| Formula | Case | Method | Remark | Result |
|---|---|---|---|---|
| low-density a-InGaZnO$_{4}$ model with ρ = 4.75 g·cm⁻³ | O atom (bonded to 1 In and 2 Ga; 2.78 Å from the defect) at an O vacancy holding one H (charge +1; as H on metal; the missing O was bonded to 1 Ga and 3 Zn; nearest metals Ga at 1.7 Å, Zn at 2.0 Å, Zn at 2.3 Å, Zn at 2.6 Å and Ga at 3.8 Å) | r2SCAN | such values missed their lab check; a learned potential made the glass | C_Q(¹⁷O) 4.28 MHz; electric field gradient asymmetry parameter 0.05 |
| hydroxylated α-cristobalite SiO$_{2}$(101) with 4.9 single silanols per nm² | reaction O-AlEt2* + H2O → O-AlEt(OH)* + C2H6 (co-reactant's ligand exchange; following O-H* + AlEt3 → O-AlEt2* + C2H6; the grafted Al is bonded to one O and one OH of the surface), 1.63 nm² supercell | transition-state theory on rev-vdW-DF2//r2SCAN+rVV10 | r2SCAN+rVV10 missed its lab check on barriers | log10 of the reaction rate per free site in s⁻¹ from the gas at 1 Torr and 200 °C 4.9; log10 of the reaction rate per free site in s⁻¹ from the gas at 1 Torr and 300 °C 4.3; log10 of the reaction rate per free site in s⁻¹ from the gas at 1 Torr and 400 °C 3.9; log10[k(100 °C)/s⁻¹], starting from the adsorbed state 5.3; log10[k(200 °C)/s⁻¹], starting from the adsorbed state 6.7; log10[k(300 °C)/s⁻¹], starting from the adsorbed state 7.6 |